First-principles data

formula & space group & functional & magnetic moment [μB per atom] & lab value \\
\hline
B2 FeCo & Pm-3m & r2SCAN & 2.41 & saturation moment per atom 2.35 μB (CuZn type, 0 K, ordered state) \\
AgMnTe$_4$ & C2/m, no. 12 & r²SCAN+rVV10 & 0.62 & - \\
Magnéli phase O$_{11}$Ti$_6$ & P$\bar{1}$, no. 2 & r²SCAN+U & 0.00 & - \\
Ag2SbF8 & C2/m & r²SCAN+rVV10 & 0.09 & - \\
BrClTi & Pmn2$_1$, no. 31 & r²SCAN+U+rVV10 & 0.00 & - \\
Sr2Ru7O18 & P-1 & r2SCAN & 0.00 & - \\
Li$_8$NbO$_6$ & P$\bar{1}$, no. 2 & r2SCAN & 0.00 & - \\
KPuBr4 & C2/m & r²SCAN+rVV10 & 0.83 & - \\
S$_4$VZr & C2/m, no. 12 & r²SCAN+rVV10 & 0.17 & - \\
Ni5GaSe2 & I4/mmm & r²SCAN+rVV10 & 0.00 & - \\
FePTi & Pnma, no. 62 & r2SCAN & 0.00 & - \\